orthorhombic Si2CSn in Fmm2, No. 42, (100) surface plane, 5.5 Å thick
functional: r²SCAN+SOC
ionization potential: 4.92 eV

tetragonal ordered Ge0.8Si0.2 in I4_1/amd, No. 141, (101) surface plane, 11.8-Å-thick slab passivated with hydrogen
functional: DFT-PBEsol
ionization potential: 4.34 eV

MgCdZn4O6, (100) surface slab, thickness ≈ 13 Å, indexed as {001} in the underlying tetragonal cell, Ni substituted for the outermost Zn
functional: DFT-r2SCAN
ionization potential: 5.17 eV

monoclinic InGa5Te4S2 in Cm, No. 8, ultrathin sheet, N = 2 layers
functional: r²SCAN+D4
remark: doubtful
ionization potential: 5.47 eV

SrBe2N2 in I4/mcm, (100) surface, 11.2 Å film
functional: TASK
ionization potential: 4.69 eV

InAl2P2As, (100) surface slab, approximately 8 Å thick, indexed in the unit cell of the ordered structure
functional: DFT-HSE06
ionization potential: 5.88 eV

Ga3PAs2, (010) film, about 10 Å thick ({10-10} on the underlying hexagonal axes)
functional: optB86b-vdW
ionization potential: 5.01 eV

orthorhombic KNa2P in Pmmn, No. 59, (100) surface plane, 14.7 Å thick
functional: PBEsol+D3(BJ)
ionization potential: 2.69 eV

trigonal CaPb2Te3 in P-3m1, No. 164, (11-20) surface plane, 11.3 Å thick
functional: DFT-PBEsol
ionization potential: 4.49 eV

CdF2 in P42/mnm, (110) surface, 14.5 Å film
functional: WC
ionization potential: 8.07 eV
measured: CdF2 (Fm-3m): ionisation energy = 11.7 eV (photoemission threshold, UPS)

KTlS in P21/m, (100) surface, 16.7 Å film
functional: DFT-r2SCAN
ionization potential: 3.47 eV

Ag2CdP2S6, sheet
functional: HISS
ionization potential: 7.15 eV

monoclinic InNbO4 in P2/c, No. 13, (010) surface plane, 5.8 Å thick
functional: r²SCAN+SOC
ionization potential: 7.51 eV

tetragonal Cs3Au2Br in P4/mmm, No. 123, (101) surface plane, 8.0 Å thick
functional: DFT-PBEsol
ionization potential: 3.01 eV

rhombohedral SnInSbTe4 in R3m, No. 160, ultrathin sheet, N = 2 layers
functional: mBEEF
remark: doubtful
ionization potential: 5.51 eV

PdSeO3, H substituting for O (3-fold site) in a sheet, 1 in 18
functional: DFT-HSE06
remark: doubtful: it relaxed to a cell whose proportions differ from the given one's by over 8%
ionization potential: 5.77 eV

HfSnPtS6 in P312, sheet, 1 layer
functional: EV93
ionization potential: 6.32 eV

tetragonal Mg2SnSiAs4 in I-4, No. 82, (100) surface plane, 15.0 Å thick
functional: MGGAC
ionization potential: 5.34 eV

triclinic NbSe2Cl2 in P-1, No. 2, ultrathin sheet, 1-layer-thick film
functional: rVV10
ionization potential: 5.40 eV

CaHI in P4/nmm, sheet, 3 layers
functional: TASK
ionization potential: 6.77 eV

SiP, Al_Si in a sheet, sublattice concentration 1/32
functional: DFT-HSE06
remark: doubtful
ionization potential: 6.34 eV

monoclinic BeHg5Te6 in Cm, No. 8, (010) surface plane, 13.5 Å thick
functional: DFT (LDA)
ionization potential: 5.07 eV

trigonal CsMgTlCl6 in P312, No. 149, (11-20) surface plane, 9.9 Å thick
functional: HISS+SOC
ionization potential: 8.47 eV

monoclinic Ag2GeS3 in Cc, No. 9, (010) surface plane, 6.0 Å thick
functional: DFT-PBEsol
ionization potential: 5.68 eV

rhombohedral Ge5SSe3Te in R3m, No. 160, (11-20) surface plane, 4.0 Å thick
functional: DFT-HSE06
ionization potential: 5.30 eV

orthorhombic BaCaZnP2 in Cmc2_1, No. 36, (100) surface plane, 8.3 Å thick
functional: DFT-PBEsol
ionization potential: 3.52 eV

Ga8Te3Se5 in Cm, sheet, 1 layer
functional: HSE06+D3
remark: doubtful
ionization potential: 6.04 eV

tetragonal RbAuC2 in P4/mmm, No. 123, (110) surface plane, 12.6 Å thick
functional: HSE12+SOC
ionization potential: 5.41 eV

cubic Fr2KAlCl6 in Fm-3m, No. 225, (110) surface plane, 11.2 Å thick
functional: DFT-PBEsol
ionization potential: 6.31 eV

rhombohedral BaSrSeTe in R3m, No. 160, (11-20) surface plane, 11.6 Å thick
functional: WC
ionization potential: 3.94 eV

YAgS2, (001) surface slab, approximately 12 Å thick, indexed in the unit cell of the ordered structure
functional: DFT (LDA)
ionization potential: 5.65 eV

α-PbO2-type MgF2, (010) surface plane, 8.3 Å thick
functional: DFT-r2SCAN
ionization potential: 9.04 eV